DFT results

[rev-vdW-DF2] reaction CO* → C* + O* on Ru/Si-terminated CsCl-type RuSi(110) precovered with 14.4 Si per nm², periodic surface cell of 0.97 square nanometres (remark: this method missed its lab check on clean surfaces' barriers; an adsorbed state may be short-lived; the surface itself rearranges): activation barrier from the adsorbed reactant = 1.10 eV
[optB88-vdW//rev-vdW-DF2] CH3CH2OH* → CH2CH2OH* + H* on Ru(0001) precovered with 9.8 CO/nm², periodic surface cell of 1.02 square nanometres (remark: the same calculation in rev-vdW-DF2 missed its lab check on clean surfaces' barriers): activation barrier from the adsorbed reactant = 1.25 eV, reverse activation barrier from the separately adsorbed products = 1.05 eV, energy of the transition state less that on the clean surface, both relative to the gas = 0.24 eV
[optB88-vdW//rev-vdW-DF2] the reaction N2H4* → NH2NH* + H* on Ir(211) precovered with 1.6 (EtCp) per nm², 1.82 nm² cell (remark: the same calculation in rev-vdW-DF2 missed its lab check on clean surfaces' barriers): activation barrier from the adsorbed reactant = 0.61 eV, reverse activation barrier from the separately adsorbed products = 1.30 eV
[RPBE//rev-vdW-DF2] cleavage of Si3H8* into SiH3SiHSiH3* and H* on the (100) face of Co/Si-terminated CoSi predosed with 1.3 iPr-amd per square nanometre, 1.56 nm² cell, iPr-amd: N,N'-diisopropylacetamidinate (remark: an adsorbate has partly split; an adsorbed state may be short-lived; it may split as it lands): activation barrier from the adsorbed reactant = 0.28 eV
[r2SCAN+rVV10//rev-vdW-DF2] AlH3I* → AlH3* + I* step on Al-terminated D0₂₃-ZrAl3(110) (remark: the same calculation in rev-vdW-DF2 missed its lab check): activation barrier from the adsorbed reactant = 0.08 eV
[rev-vdW-DF2] the reaction Mo((CH3)3CN)2Cl2* → Mo((CH3)3CN)2Cl* + Cl* on Mo(110) precovered with 14.3 Zn per nm², 1.75 nm² cell (remark: this method missed its lab check on clean surfaces' barriers; an adsorbed state may be short-lived): activation barrier from the adsorbed reactant = 0.01 eV
[optB88-vdW//rev-vdW-DF2] surface dissociation step CH3C* + * → CH2C* + H* on Al/Ru-terminated RuAl(110) (remark: the same calculation in rev-vdW-DF2 missed its lab check): activation barrier from the adsorbed reactant = 0.71 eV
[r2SCAN+rVV10//rev-vdW-DF2] reaction SiH3Cl* → SiH2Cl* + H* on Si-terminated CoSi2(111) precovered with 3.4 acac per nm², 1.49 nm² cell, acac: acetylacetonate (remark: the same calculation in rev-vdW-DF2 missed its lab check on clean surfaces' barriers; the layer has a lower arrangement that the search missed; a lower path, on which other bonds change too, may exist; a lower path may have been missed; DFT didn't follow the whole path): activation barrier from the adsorbed reactant = 1.07 eV, energy of the transition state relative to the gas-phase reactant = 0.82 eV
[RPBE//rev-vdW-DF2] c-[CCCHCH(O)CH]* → CHCCCHCHO* on Rh(100): activation barrier from the adsorbed reactant = 1.03 eV
[RPBE//rev-vdW-DF2] reaction Hf(MeCp)(NH3)* → Hf(MeCp)* + NH3* on Hf/N-terminated HfN(100): activation barrier from the adsorbed reactant = 0.49 eV
[rev-vdW-DF2] AlF2I* → AlF2* + I* on the Al-terminated NiAl(100) surface (remark: this method missed its lab check): activation barrier from the adsorbed reactant = 0.14 eV, energy of the transition state relative to the gas-phase reactant = -2.77 eV
[rev-vdW-DF2] reaction Ni(EtCp)* → Ni* + (EtCp)* on Ni/Si-terminated NiSi(010) (axes b < a < c) (remark: this method missed its lab check): activation barrier from the adsorbed reactant = 0.83 eV
[rev-vdW-DF2] reaction HI* → H* + I* on Al/Cu-terminated θ-CuAl2(101) (remark: this method missed its lab check; the saddle is mainly another motion than the bond's breaking): activation barrier from the adsorbed reactant = 0.07 eV, energy of the transition state relative to the gas-phase reactant = -0.23 eV
[r2SCAN+rVV10//rev-vdW-DF2] reaction TiCpCl3* → Ti(cyclo[CCHCHCHCH])Cl3* + H* on Al-terminated γ-TiAl(110) precovered with 7.3 Cl per nm², periodic surface cell of 1.37 square nanometres (remark: the same calculation in rev-vdW-DF2 missed its lab check on clean surfaces' barriers; the surface itself rearranges; the energy of spin polarization is rev-vdW-DF2's; the layer rearranges into a lower form than its reference; counts from the reactant's rearranged layer; the top may be too high, as its layer is in a higher form than the reactant's; the search may have missed a lower arrangement of the layer; may include a further rebuilding of the surface; the layer is metastable; the slab's lower magnetic state isn't used): activation barrier from the adsorbed reactant = 1.29 eV
[RPBE//rev-vdW-DF2] reaction Al(N(CH3)2)2Cl* → Al(N(CH3)2)Cl* + N(CH3)2* on Al/Cu-terminated η2-CuAl(001) (axes b < c < a) (remark: the barrier may be too low, as DFT didn't follow the whole path): activation barrier from the adsorbed reactant = 0.95 eV, energy of the transition state relative to the gas-phase reactant = -0.65 eV
[rev-vdW-DF2] Al(iPr-amd)(CH3)(ads) → Al(CH3)(ads) + iPr-amd(ads) on Ni2Al3(10-11) with Al termination, iPr-amd: N,N'-diisopropylacetamidinate (remark: this method missed its lab check; DFT didn't follow the whole path): activation barrier from the adsorbed reactant = 1.33 eV